Relaxed structures from a DFT study of interstitial C near the interface of nitrided SiO2 on the polar faces of 4H-SiC

They can include metastable forms and reference structures, such as a clean host or a free molecule. Learned potentials proposed many of the starting structures, and made any amorphous part.

A periodic cell (C84H3N13O62Si122, charge +4), relaxed in r2SCAN:
284
Lattice="11.0972 0 0 -0.4268 11.089 0 -0.4669 -0.38 26.8402" pbc="T T T"
C 7.968 0.723 0.53
C 3.25 7.266 0.628
C 0.221 7.93 0.63
C 2.008 2.078 0.703
C 6.305 6.524 0.727
C 10.109 2.959 0.78
N 4.989 1.4 0.917
C 1.192 5.061 0.852
N 8.373 8.806 0.886
N 5.391 9.596 0.859
N 2.44 10.284 0.937
N 10.529 10.992 0.895
N 7.074 3.629 0.963
N 4.169 4.294 0.969
N 9.224 5.845 0.999
Si 7.094 10.045 1.226
Si 1.56 0.361 1.343
Si 9.703 1.165 1.284
Si 6.666 1.922 1.33
Si 3.733 2.6 1.345
Si 5.018 7.905 1.271
Si 1.987 8.617 1.321
Si 10.033 9.33 1.28
Si 4.13 10.796 1.346
Si 0.741 3.337 1.409
Si 8.756 4.148 1.411
Si 5.814 4.782 1.425
Si 2.917 5.5 1.418
Si -0.178 6.242 1.45
Si 8.041 7.103 1.395
C 1.565 0.399 3.242
C 9.672 1.152 3.2
C 6.695 1.877 3.232
C 4.968 7.787 3.174
C 1.985 8.508 3.2
C 10.12 9.248 3.197
C 7.116 10.047 3.168
C 4.129 10.757 3.24
C 3.695 2.609 3.252
C 0.728 3.35 3.285
C 8.815 4.105 3.287
C 5.836 4.845 3.295
C 2.861 5.577 3.286
C -0.138 6.302 3.303
C 7.956 7.072 3.27
Si 6.686 8.325 3.848
Si 8.817 10.52 3.832
Si 6.261 0.168 3.865
Si 3.27 0.896 3.887
Si 0.281 1.629 3.879
Si 8.388 2.376 3.878
Si 5.403 3.106 3.891
Si 2.432 3.842 3.908
Si 10.527 4.575 3.914
Si 7.538 5.341 3.912
Si 4.559 6.077 3.895
Si 1.571 6.799 3.895
Si 9.675 7.552 3.896
Si 3.698 9.043 3.858
Si 0.705 9.776 3.868
C 8.823 10.502 5.743
C 6.261 0.157 5.766
C 3.274 0.893 5.784
C 0.285 1.627 5.777
C 8.397 2.369 5.775
C 5.41 3.11 5.785
C 2.428 3.852 5.798
C 10.534 4.586 5.799
C 7.543 5.337 5.796
C 4.558 6.081 5.785
C 1.57 6.811 5.788
C 9.673 7.553 5.784
C 6.676 8.301 5.754
C 3.694 9.025 5.757
C 0.714 9.759 5.766
Si 1.571 0.398 6.402
Si 9.678 1.135 6.395
Si 6.692 1.877 6.402
Si 3.707 2.616 6.414
Si 0.722 3.353 6.41
Si 8.824 4.096 6.407
Si 5.836 4.839 6.407
Si 2.855 5.579 6.413
Si -0.138 6.315 6.408
Si 7.962 7.062 6.403
Si 4.979 7.799 6.402
Si 1.995 8.53 6.409
Si 10.102 9.274 6.398
Si 7.113 10.015 6.391
Si 4.129 10.747 6.401
C 1.569 0.401 8.295
C 9.677 1.139 8.287
C 6.687 1.885 8.292
C 3.701 2.623 8.307
C 0.718 3.36 8.303
C 8.819 4.103 8.293
C 5.831 4.844 8.295
C 2.849 5.583 8.305
C -0.143 6.325 8.297
C 7.962 7.07 8.294
C 4.975 7.802 8.292
C 1.99 8.539 8.305
C 10.103 9.286 8.29
C 7.111 10.019 8.284
C 4.125 10.749 8.296
Si -0.133 -0.085 8.931
Si 7.968 0.651 8.921
Si 4.983 1.384 8.921
Si 1.997 2.119 8.927
Si 10.101 2.866 8.903
Si 7.112 3.612 8.916
Si 4.133 4.351 8.93
Si 1.141 5.095 8.917
Si 9.247 5.832 8.916
Si 6.255 6.57 8.926
Si 3.274 7.309 8.934
Si 0.279 8.051 8.93
Si 8.395 8.796 8.923
Si 5.406 9.517 8.931
Si 2.418 10.261 8.943
C -0.126 -0.073 10.831
C 7.967 0.659 10.814
C 4.982 1.382 10.817
C 1.998 2.12 10.843
C 10.101 2.872 10.8
C 7.111 3.619 10.813
C 4.135 4.355 10.839
C 1.139 5.102 10.826
C 9.247 5.836 10.819
C 6.255 6.572 10.822
C 3.268 7.312 10.84
C 0.268 8.059 10.838
C 8.396 8.809 10.817
C 5.398 9.51 10.831
C 2.413 10.258 10.849
Si 9.678 1.146 11.433
Si 6.686 1.894 11.433
Si 3.719 2.617 11.417
Si 0.707 3.364 11.368
Si 8.819 4.102 11.397
Si 2.853 5.595 11.432
Si -0.15 6.341 11.438
Si 7.961 7.087 11.423
Si 7.099 10.026 11.447
Si 1.572 0.391 11.507
Si 5.85 4.856 11.464
Si 4.977 7.785 11.485
Si 1.972 8.53 11.473
Si 10.093 9.311 11.467
Si 4.127 10.746 11.456
C 9.686 1.168 13.308
C 6.679 1.909 13.296
C 3.73 2.62 13.347
C 0.714 3.374 13.334
C 8.83 4.092 13.33
C 7.964 7.099 13.284
C 7.082 10.035 13.33
C 4.122 10.742 13.341
C 5.883 4.864 13.377
C 2.854 5.579 13.389
C -0.161 6.353 13.404
C 4.956 7.76 13.406
C 1.958 8.502 13.351
C 10.086 9.349 13.374
C 1.584 0.396 13.461
Si 2.446 3.844 13.636
Si 10.519 4.62 13.711
Si 8.386 2.364 13.929
Si 7.603 5.392 13.914
Si 3.671 9.015 13.927
Si 8.762 10.564 13.95
Si 6.24 0.186 13.957
Si 3.315 0.888 14.011
Si 0.274 1.631 13.995
Si 5.461 3.158 14.007
Si 9.615 7.658 13.957
Si 6.672 8.306 13.977
Si 4.579 6.019 14.069
Si 1.561 6.782 14.07
Si 0.7 9.733 14.073
O 7.928 5.466 15.511
H 6.687 8.288 15.455
O 3.472 8.981 15.543
O 3.628 1.01 15.615
O 8.355 2.214 15.554
O 8.532 10.757 15.575
N 6.288 0.434 15.689
N 5.369 3.128 15.746
O 4.535 5.693 15.687
N 9.463 7.792 15.66
C 0.324 1.993 15.757
N 1.656 6.798 15.82
N 0.717 9.409 15.804
Si 7.911 0.773 16.216
Si 5.049 1.487 16.307
Si 2.131 8.452 16.292
Si 9.007 6.295 16.397
O 10.425 5.401 16.462
Si 10.456 8.77 16.708
C 0.406 2.524 16.842
Si 5.005 4.516 16.753
Si 0.626 6.223 17.123
O 6.13 5.189 17.701
O -0.011 7.615 17.671
O 7.919 0.885 17.787
H 0.466 2.956 17.814
O 3.901 3.933 17.826
O 8.329 6.635 17.782
O 2.564 8.405 17.809
O 9.782 9.679 17.848
O 4.902 1.535 17.912
Si 6.927 6.327 18.536
O 1.119 5.598 18.552
O 6.076 7.7 18.645
Si 4.003 2.602 18.782
O 0.331 0.606 18.888
O 2.54 1.968 19.032
Si 7.635 0.384 19.299
O 6.038 10.344 19.321
Si 10.032 10.444 19.257
Si 2.503 8.814 19.364
O 2.135 10.385 19.414
Si 1.772 0.693 19.634
Si 5.587 8.821 19.717
O 9.019 -0.252 19.796
O 3.996 8.686 19.94
O 7.438 5.79 19.96
Si 0.684 6.336 19.999
O 10.15 6.191 20.107
O 1.446 7.785 20.052
O 7.43 1.731 20.16
O 4.667 2.856 20.218
O -0.368 9.754 20.585
Si 8.816 5.508 20.768
O 8.949 3.885 20.887
O 6.262 8.434 21.127
O 1.454 0.8 21.229
Si 7.943 2.701 21.367
O 1.212 5.613 21.359
Si 5.148 2.625 21.744
O 6.574 3.369 21.943
Si 0.214 10.615 21.859
O 5.407 1.067 22.133
O 8.597 6.149 22.23
O 7.577 10.44 22.167
O 8.688 1.831 22.517
Si 6.597 9.207 22.489
O 10.528 -0.005 22.795
O 4.003 3.134 22.754
O 1.252 9.836 22.836
Si 8.98 0.314 23.005
Si 1.318 5.768 22.957
O 5.28 9.793 23.22
O 2.369 6.919 23.411
Si 5.258 0.224 23.504
Si 7.742 6.635 23.486
O 7.319 8.176 23.463
O 1.845 4.379 23.559
O 6.423 5.707 23.68
O -0.064 6.141 23.713
O 3.704 0.205 23.879
Si 3.198 3.658 24.034
Si 2.022 10.343 24.17
O 8.63 0.016 24.582
O 4.584 7.309 24.738
Si 2.994 7.535 24.746
O 6.124 0.858 24.752
O 4.207 4.677 24.804
Si 5.304 5.853 24.813
O 8.66 6.58 24.811
Si 10.138 6.05 25.042
O 2.55 9.045 24.977
O 1.494 0.125 25.141
O 2.653 2.535 25.072
O -0.064 2.17 25.195
O 8.245 2.389 25.339
Si 7.583 0.879 25.472
O 9.981 4.489 25.459
Si 1.415 1.659 25.652
Si 9.718 2.92 25.787
O 2.516 6.684 26.112
O -0.259 7.182 26.099
O 6.133 5.889 26.215
H 0.775 4.674 26.602

A periodic cell (C84H3N13O62Si122, charge +1, net moment 1 μB), relaxed in r2SCAN:
284
Lattice="11.0972 0 0 -0.4268 11.089 0 -0.4669 -0.38 26.8402" pbc="T T T"
C 7.974 0.717 0.542
C 2.016 2.076 0.711
C 3.276 7.301 0.689
C 0.198 7.962 0.679
C 10.118 2.954 0.793
C 6.331 6.53 0.751
N 4.994 1.396 0.922
C 1.204 5.073 0.864
N 8.364 8.802 0.885
N 5.394 9.583 0.865
N 2.437 10.267 0.942
N 10.532 10.987 0.897
N 7.084 3.625 0.971
N 4.182 4.301 0.974
N 9.24 5.84 1.004
Si 7.092 10.024 1.248
Si 9.717 1.152 1.303
Si 6.67 1.92 1.346
Si 5.016 7.868 1.271
Si 1.982 8.567 1.322
Si 10.035 9.305 1.288
Si 1.565 0.342 1.356
Si 3.745 2.606 1.358
Si 0.752 3.347 1.421
Si 8.767 4.152 1.425
Si 5.831 4.793 1.433
Si 2.933 5.531 1.424
Si 8.039 7.092 1.398
Si 4.127 10.776 1.355
Si -0.169 6.265 1.46
C 1.565 0.399 3.25
C 9.672 1.153 3.213
C 6.698 1.876 3.242
C 4.982 7.79 3.192
C 1.98 8.515 3.225
C 10.114 9.257 3.209
C 7.118 10.047 3.182
C 4.129 10.753 3.245
C 3.699 2.61 3.259
C 0.733 3.352 3.293
C 8.821 4.106 3.297
C 5.844 4.846 3.304
C 2.869 5.581 3.295
C -0.131 6.305 3.316
C 7.97 7.074 3.277
Si 6.688 8.316 3.848
Si 8.826 10.508 3.839
Si 6.264 0.159 3.868
Si 3.274 0.889 3.886
Si 0.287 1.624 3.883
Si 8.396 2.372 3.884
Si 5.411 3.107 3.895
Si 2.44 3.847 3.911
Si 10.536 4.579 3.92
Si 7.547 5.345 3.916
Si 4.569 6.081 3.899
Si 1.579 6.805 3.901
Si 9.681 7.556 3.9
Si 3.699 9.024 3.851
Si 0.711 9.76 3.867
C 6.263 0.158 5.772
C 3.276 0.895 5.787
C 0.288 1.632 5.784
C 8.4 2.372 5.783
C 5.412 3.112 5.79
C 2.431 3.855 5.802
C 10.538 4.589 5.807
C 7.548 5.341 5.804
C 4.563 6.083 5.793
C 1.575 6.812 5.797
C 9.68 7.556 5.794
C 6.684 8.303 5.76
C 3.699 9.025 5.762
C 0.716 9.765 5.774
C 8.825 10.506 5.754
Si 1.57 0.4 6.401
Si 9.678 1.138 6.395
Si 6.692 1.88 6.4
Si 3.706 2.619 6.413
Si 0.723 3.357 6.412
Si 8.825 4.1 6.407
Si 5.837 4.844 6.407
Si 2.857 5.584 6.414
Si -0.135 6.322 6.41
Si 7.967 7.071 6.402
Si 4.982 7.806 6.399
Si 1.996 8.538 6.404
Si 10.106 9.282 6.397
Si 7.116 10.02 6.388
Si 4.128 10.75 6.394
C 1.572 0.406 8.299
C 9.681 1.141 8.29
C 6.69 1.886 8.292
C 3.704 2.625 8.309
C 0.722 3.363 8.307
C 8.824 4.105 8.296
C 5.834 4.846 8.298
C 2.853 5.584 8.309
C -0.137 6.325 8.304
C 7.967 7.071 8.299
C 4.98 7.803 8.293
C 1.993 8.541 8.306
C 10.106 9.287 8.295
C 7.114 10.02 8.287
C 4.126 10.75 8.295
Si -0.13 -0.081 8.927
Si 7.97 0.654 8.915
Si 4.982 1.387 8.918
Si 1.999 2.124 8.933
Si 10.106 2.869 8.905
Si 7.112 3.614 8.911
Si 4.132 4.352 8.935
Si 1.146 5.095 8.925
Si 9.25 5.835 8.914
Si 6.257 6.573 8.922
Si 3.276 7.311 8.933
Si 0.282 8.053 8.926
Si 8.398 8.8 8.919
Si 5.407 9.521 8.924
Si 2.419 10.264 8.937
C -0.124 -0.071 10.832
C 7.969 0.66 10.811
C 4.98 1.386 10.81
C 2.001 2.124 10.847
C 10.109 2.875 10.798
C 7.111 3.62 10.809
C 4.136 4.357 10.841
C 1.144 5.103 10.834
C 9.25 5.837 10.82
C 6.258 6.574 10.823
C 3.269 7.309 10.836
C 0.27 8.061 10.84
C 8.399 8.81 10.819
C 5.4 9.513 10.828
C 2.414 10.26 10.849
Si 9.681 1.152 11.424
Si 6.682 1.893 11.42
Si 3.716 2.626 11.448
Si 0.721 3.368 11.403
Si 8.822 4.098 11.384
Si -0.142 6.338 11.433
Si 7.964 7.086 11.417
Si 7.101 10.027 11.437
Si 4.129 10.753 11.445
Si 1.577 0.4 11.502
Si 5.846 4.854 11.458
Si 2.857 5.588 11.468
Si 4.974 7.785 11.473
Si 1.98 8.529 11.466
Si 10.097 9.313 11.461
C 9.682 1.167 13.302
C 6.68 1.908 13.288
C 3.734 2.622 13.327
C 0.717 3.371 13.328
C 8.824 4.093 13.318
C 7.969 7.099 13.285
C 7.084 10.035 13.325
C 4.122 10.743 13.336
C 5.882 4.864 13.376
C 2.859 5.58 13.37
C -0.157 6.347 13.407
C 4.96 7.764 13.399
C 1.959 8.505 13.352
C 10.09 9.349 13.375
C 1.585 0.403 13.461
Si 10.528 4.598 13.674
Si 6.238 0.187 13.94
Si 8.384 2.366 13.911
Si 2.447 3.842 13.937
Si 7.602 5.388 13.905
Si 9.626 7.651 13.947
Si 3.674 9.018 13.915
Si 8.764 10.566 13.937
Si 3.323 0.913 13.993
Si 0.272 1.648 13.983
Si 5.439 3.15 13.982
Si 4.561 6.02 14.048
Si 6.674 8.306 13.963
Si 1.582 6.765 14.056
Si 0.707 9.742 14.062
H 6.694 8.29 15.444
O 8.345 2.218 15.543
O 7.939 5.464 15.508
O 3.481 8.975 15.538
O 3.624 0.997 15.613
O 8.527 10.756 15.57
N 6.284 0.433 15.681
N 5.368 3.127 15.737
O 4.553 5.712 15.683
N 9.479 7.79 15.658
C 0.276 1.955 15.762
N 1.652 6.801 15.824
N 0.725 9.417 15.803
Si 7.906 0.777 16.194
Si 5.04 1.489 16.287
Si 2.135 8.45 16.275
Si 9.011 6.299 16.391
O 10.417 5.406 16.512
Si 4.995 4.515 16.726
Si -0.627 8.77 16.698
C 0.307 2.483 16.85
Si 0.631 6.229 17.126
O 6.123 5.182 17.692
O 0.001 7.626 17.681
O 7.919 0.886 17.771
H 0.329 2.92 17.819
O 3.906 3.939 17.828
O 8.309 6.66 17.766
O 2.57 8.416 17.801
O 9.795 9.68 17.845
O 4.897 1.533 17.9
Si 6.915 6.325 18.515
O 1.128 5.612 18.565
O 6.053 7.692 18.645
Si 4.001 2.602 18.765
O 0.316 0.617 18.9
O 2.533 1.973 19.021
Si 7.63 0.382 19.276
O 6.03 10.342 19.302
Si 10.028 10.442 19.254
Si 2.493 8.821 19.351
O 2.123 10.393 19.404
Si 1.765 0.703 19.627
Si 5.577 8.823 19.711
O 9.007 -0.264 19.78
O 7.432 5.784 19.937
O 3.985 8.701 19.939
Si 0.678 6.346 20.004
O 7.426 1.724 20.144
O 10.14 6.192 20.099
O 1.438 7.801 20.05
O 4.657 2.836 20.211
O -0.375 9.768 20.591
Si 8.806 5.503 20.755
O 8.94 3.877 20.864
O 6.257 8.443 21.117
O 1.457 0.811 21.224
Si 7.93 2.697 21.352
O 1.193 5.64 21.373
Si 5.136 2.622 21.741
O 6.563 3.375 21.916
Si 0.214 10.63 21.865
O 5.426 1.071 22.137
O 8.574 6.132 22.213
O 7.597 10.424 22.157
O 8.668 1.826 22.505
Si 6.606 9.2 22.488
O 3.986 3.125 22.742
O 10.527 0.023 22.789
O 1.251 9.85 22.834
Si 8.973 0.316 23.011
Si 1.294 5.781 22.983
O 5.298 9.801 23.215
O 2.342 6.926 23.433
O 7.327 8.156 23.442
Si 5.27 0.228 23.513
O 1.834 4.374 23.535
Si 7.727 6.606 23.487
O 6.399 5.695 23.662
O -0.099 6.126 23.719
O 3.71 0.212 23.854
Si 3.185 3.661 24.03
Si 2.036 10.342 24.174
O 8.616 0.004 24.576
O 4.587 7.311 24.685
O 6.133 0.857 24.757
O 4.201 4.673 24.779
Si 5.296 5.856 24.824
O 8.636 6.54 24.801
Si 2.99 7.517 24.785
O 2.583 9.053 24.956
O 1.506 0.13 25.131
O 2.643 2.532 25.057
Si 10.126 6.055 25.083
O -0.064 2.157 25.202
O 8.26 2.369 25.34
Si 7.589 0.867 25.503
O 9.978 4.473 25.453
Si 1.417 1.656 25.672
Si 9.725 2.915 25.81
O 2.524 6.691 26.114
O -0.292 7.152 26.11
O 6.128 5.867 26.205
H 0.783 4.698 26.614

A periodic cell (C84H3N13O62Si122, charge +1, net moment 1 μB), relaxed in r2SCAN:
284
Lattice="11.0972 0 0 -0.4268 11.089 0 -0.4669 -0.38 26.8402" pbc="T T T"
C 7.986 0.698 0.547
C 2.025 2.056 0.718
C 3.284 7.286 0.698
C 0.207 7.944 0.691
C 10.128 2.936 0.801
C 6.341 6.512 0.759
N 5.003 1.375 0.929
C 1.214 5.054 0.871
N 8.374 8.782 0.894
N 5.404 9.564 0.872
N 2.447 10.247 0.947
N 10.542 10.967 0.905
N 7.094 3.605 0.978
N 4.192 4.282 0.98
N 9.249 5.82 1.013
Si 9.728 1.132 1.31
Si 5.026 7.849 1.279
Si 1.991 8.548 1.334
Si 10.045 9.285 1.298
Si 7.103 10.005 1.254
Si 1.575 0.322 1.362
Si 6.68 1.899 1.351
Si 3.755 2.586 1.364
Si 0.762 3.328 1.429
Si 8.776 4.132 1.433
Si 5.841 4.774 1.438
Si 2.942 5.512 1.429
Si 8.048 7.072 1.406
Si 4.137 10.755 1.362
Si -0.16 6.246 1.469
C 9.682 1.131 3.22
C 6.707 1.854 3.248
C 4.991 7.769 3.201
C 1.989 8.494 3.236
C 10.124 9.236 3.218
C 7.127 10.025 3.189
C 1.575 0.376 3.256
C 3.709 2.589 3.265
C 0.743 3.33 3.3
C 8.83 4.084 3.305
C 5.853 4.825 3.309
C 2.879 5.56 3.301
C -0.121 6.283 3.324
C 7.979 7.053 3.285
C 4.138 10.731 3.253
Si 8.835 10.485 3.847
Si 6.273 0.136 3.874
Si 3.283 0.867 3.892
Si 0.297 1.602 3.889
Si 8.405 2.35 3.89
Si 5.421 3.086 3.899
Si 2.45 3.826 3.917
Si 10.545 4.557 3.927
Si 7.556 5.323 3.923
Si 4.579 6.059 3.906
Si 1.588 6.783 3.91
Si 9.689 7.534 3.908
Si 6.697 8.293 3.856
Si 3.707 9.002 3.861
Si 0.72 9.738 3.876
C 6.272 0.133 5.78
C 3.285 0.871 5.793
C 0.297 1.607 5.789
C 8.409 2.348 5.789
C 5.423 3.089 5.795
C 2.441 3.832 5.808
C 10.547 4.565 5.814
C 7.556 5.318 5.81
C 4.572 6.059 5.8
C 1.584 6.788 5.806
C 9.689 7.531 5.802
C 6.692 8.277 5.769
C 3.707 9 5.773
C 0.725 9.738 5.782
C 8.834 10.48 5.761
Si 1.58 0.374 6.404
Si 9.687 1.111 6.398
Si 6.7 1.855 6.405
Si 3.717 2.596 6.416
Si 0.732 3.333 6.416
Si 8.833 4.077 6.411
Si 5.846 4.821 6.413
Si 2.866 5.56 6.422
Si -0.127 6.298 6.418
Si 7.976 7.046 6.412
Si 4.991 7.781 6.409
Si 2.004 8.513 6.417
Si 10.115 9.255 6.407
Si 7.124 9.994 6.396
Si 4.137 10.725 6.403
C 1.582 0.375 8.301
C 9.688 1.11 8.292
C 6.697 1.859 8.296
C 3.717 2.6 8.31
C 0.732 3.335 8.311
C 8.83 4.081 8.298
C 5.842 4.821 8.305
C 2.863 5.559 8.316
C -0.129 6.299 8.31
C 7.977 7.043 8.31
C 4.988 7.776 8.306
C 2.001 8.513 8.322
C 10.117 9.257 8.307
C 7.122 9.99 8.294
C 4.134 10.723 8.306
Si -0.12 -0.11 8.929
Si 7.975 0.625 8.915
Si 4.991 1.361 8.925
Si 2.015 2.093 8.925
Si 10.107 2.841 8.896
Si 7.12 3.588 8.917
Si 4.142 4.327 8.942
Si 1.155 5.073 8.928
Si 9.262 5.806 8.928
Si 6.268 6.546 8.934
Si 3.284 7.283 8.947
Si 0.29 8.02 8.947
Si 8.408 8.771 8.93
Si 5.415 9.493 8.934
Si 2.426 10.236 8.948
C -0.114 -0.103 10.839
C 7.97 0.628 10.81
C 4.988 1.359 10.82
C 2.018 2.092 10.829
C 10.103 2.841 10.78
C 7.12 3.591 10.81
C 1.154 5.074 10.833
C 9.263 5.804 10.835
C 6.271 6.548 10.835
C 8.41 8.781 10.83
C 5.407 9.485 10.841
C 4.148 4.332 10.851
C 3.277 7.28 10.854
C 0.278 8.016 10.864
C 2.419 10.229 10.869
Si 0.715 3.329 11.335
Si 9.68 1.12 11.399
Si 6.692 1.868 11.424
Si 3.728 2.6 11.45
Si 8.829 4.069 11.403
Si 7.981 7.054 11.432
Si 7.109 9.996 11.444
Si 1.586 0.381 11.498
Si 5.863 4.827 11.466
Si 2.864 5.559 11.48
Si -0.133 6.286 11.487
Si 4.985 7.757 11.486
Si 1.983 8.495 11.487
Si 10.111 9.276 11.472
Si 4.137 10.725 11.458
C 0.789 3.342 13.176
C 9.67 1.135 13.28
C 6.692 1.876 13.296
C 3.763 2.603 13.34
C 8.835 4.05 13.301
C 7.992 7.069 13.301
C 7.096 10.007 13.335
C 5.907 4.841 13.387
C 2.879 5.554 13.395
C 4.976 7.742 13.414
C 1.967 8.477 13.374
C 10.108 9.315 13.387
C 4.128 10.718 13.351
C 1.593 0.394 13.511
C -0.14 6.274 13.457
Si 6.25 0.16 13.948
Si 0.248 1.644 13.852
Si 8.39 2.349 13.912
Si 2.479 3.815 13.916
Si 10.532 4.494 13.858
Si 7.639 5.35 13.917
Si 3.683 8.99 13.934
Si 8.777 10.528 13.94
Si 3.345 0.9 14.016
Si 5.468 3.129 13.989
Si 9.657 7.604 13.971
Si 6.694 8.274 13.976
Si 4.585 5.996 14.055
Si 1.585 6.732 14.097
Si 0.717 9.715 14.086
C 0.335 3.202 14.913
O 8.392 2.19 15.546
C 1.615 3.549 15.519
O 7.99 5.439 15.522
H 6.712 8.265 15.457
O 3.648 0.986 15.635
O 3.49 8.962 15.557
O 8.56 10.745 15.572
N 6.306 0.414 15.688
N 5.394 3.111 15.746
O 4.565 5.684 15.69
N 9.502 7.78 15.678
N 0.737 9.425 15.828
N 1.657 6.805 15.864
Si 7.928 0.758 16.198
Si 5.072 1.474 16.303
Si 2.145 8.449 16.308
Si 9.012 6.309 16.435
H 1.781 3.479 16.586
Si 5.033 4.504 16.737
O 10.398 5.436 16.66
Si -0.621 8.773 16.716
Si 0.638 6.25 17.183
O 6.151 5.182 17.7
O 0.036 7.672 17.722
O 7.927 0.879 17.772
O 3.943 3.935 17.836
O 8.263 6.741 17.763
O 2.599 8.429 17.831
O 9.761 9.687 17.837
O 4.931 1.526 17.915
Si 6.901 6.348 18.534
O 1.175 5.651 18.609
O 5.995 7.684 18.678
O 0.315 0.638 18.805
Si 4.02 2.594 18.769
O 2.535 1.99 18.954
Si 10.028 10.478 19.223
Si 7.635 0.397 19.285
O 6.05 10.343 19.32
Si 2.49 8.854 19.375
O 2.11 10.425 19.39
Si 1.745 0.74 19.571
Si 5.565 8.837 19.74
O 9.026 -0.214 19.791
O 7.448 5.804 19.942
Si 0.696 6.372 20.036
O 3.975 8.761 19.989
O 7.416 1.746 20.138
O 10.154 6.212 20.115
O 1.446 7.833 20.091
O 4.639 2.814 20.229
O -0.361 9.812 20.557
Si 8.819 5.518 20.762
O 8.941 3.891 20.87
O 6.257 8.443 21.137
O 1.422 0.873 21.165
Si 7.928 2.712 21.35
O 1.204 5.648 21.395
Si 5.139 2.62 21.756
Si 0.22 10.679 21.83
O 6.558 3.39 21.913
O 5.449 1.074 22.153
O 8.582 6.142 22.223
O 7.607 10.424 22.155
O 8.657 1.834 22.502
Si 6.619 9.204 22.503
O 10.535 0.046 22.772
O 3.991 3.119 22.76
O 1.275 9.908 22.79
Si 8.979 0.326 23.003
Si 1.301 5.777 23.002
O 5.314 9.805 23.235
O 2.356 6.917 23.445
Si 5.285 0.232 23.529
Si 7.734 6.61 23.497
O 7.345 8.164 23.458
O 1.836 4.367 23.553
O 6.399 5.707 23.666
O -0.092 6.124 23.734
O 3.725 0.224 23.865
Si 3.19 3.659 24.046
Si 2.043 10.356 24.155
O 8.629 0.006 24.57
O 4.594 7.317 24.709
O 6.144 0.858 24.775
O 4.204 4.679 24.788
Si 5.302 5.861 24.833
O 8.639 6.529 24.813
Si 2.996 7.522 24.793
O 2.575 9.057 24.931
O 1.51 0.128 25.123
O 2.653 2.531 25.075
Si 10.13 6.047 25.095
O -0.053 2.154 25.21
O 8.27 2.363 25.35
Si 7.604 0.859 25.51
O 9.985 4.465 25.465
Si 1.425 1.649 25.679
Si 9.735 2.907 25.82
O 2.522 6.701 26.122
O -0.287 7.141 26.123
O 6.138 5.857 26.212
H 0.79 4.679 26.62
